Simulation summary

r²SCAN predicts that tetragonal Ba₂RhPdGe (space group P4/nmm) has an average interband ε₂ between 800 and 2500 nm of 19.
r²SCAN predicts that Ti4NbN2 (space group R-3m) has an average interband ε₂ between 800 and 2500 nm of 41.
r²SCAN predicts that Zr2Pd3 (space group I4/mmm) has an average interband ε₂ between 800 and 2500 nm of 30.
r²SCAN predicts that trigonal Yb₂In₃Ga (space group P3m1) has an average interband ε₂ between 800 and 2500 nm of 25.
r²SCAN predicts that orthorhombic La₃Pd₂Sn₃ (space group Cmcm) has an average interband ε₂ between 800 and 2500 nm of 27.
r²SCAN predicts that tetragonal Ba₂Ag₃AlSn₄ (space group P-4m2) has an average interband ε₂ between 800 and 2500 nm of 18.
r²SCAN gives orthorhombic Y₃Cu₂Ga₉ (space group Immm) an average interband ε₂ between 800 and 2500 nm of 38.
r²SCAN gives tetragonal TiTaWRu (space group P4mm) an average interband ε₂ between 800 and 2500 nm of 33.
r²SCAN gives tetragonal Ca₂Mg₂In₂N (space group I4₁/amd) an average interband ε₂ between 800 and 2500 nm of 12.
r²SCAN predicts that tetragonal Sc₄Pd₄Pt₅ (space group I4/m) has an average interband ε₂ between 800 and 2500 nm of 35.
r²SCAN predicts that monoclinic IrPdSb₄ (space group P2₁/c) has an average interband ε₂ between 800 and 2500 nm of 24.
r²SCAN gives tetragonal Ti₂GaAl₂ (space group P4/m) an average interband ε₂ between 800 and 2500 nm of 37.
r²SCAN gives orthorhombic Pd₈AlSn₂ (space group Immm) an average interband ε₂ between 800 and 2500 nm of 34.
r²SCAN gives tetragonal Ca₂Ir₂GeSi (space group P4mm) an average interband ε₂ between 800 and 2500 nm of 11.
r²SCAN predicts that monoclinic PtAg₄ (space group C2/m) has an average interband ε₂ between 800 and 2500 nm of 23.
r²SCAN predicts that tetragonal Y₃MgPd₁₂ (space group P4/mmm) has an average interband ε₂ between 800 and 2500 nm of 16.
r²SCAN+rVV10 predicts that tetragonal La₂AgBi₄ (space group P-4m2) has an average interband ε₂ between 800 and 2500 nm of 23.
r²SCAN predicts that tetragonal PdPt₄Sb₂ (space group P4/mmm) has an average interband ε₂ between 800 and 2500 nm of 33.
r²SCAN gives tetragonal CaAuZn₂Sn (space group I4mm) an average interband ε₂ between 800 and 2500 nm of 13.
r²SCAN predicts that monoclinic Sc₃Rh₇P₄ (space group C2/m) has an average interband ε₂ between 800 and 2500 nm of 30.
r²SCAN predicts that Ca3PdSi3 (space group C2/m) has an average interband ε₂ between 800 and 2500 nm of 15.
r²SCAN predicts that La2Ga2Si (space group C2/m) has an average interband ε₂ between 800 and 2500 nm of 27.
r²SCAN predicts that orthorhombic Hf₂PdPt₃ (space group Pmc2₁) has an average interband ε₂ between 800 and 2500 nm of 36.
r²SCAN predicts that monoclinic Ca₂Ru₂Ga₂C (space group C2/m) has an average interband ε₂ between 800 and 2500 nm of 26.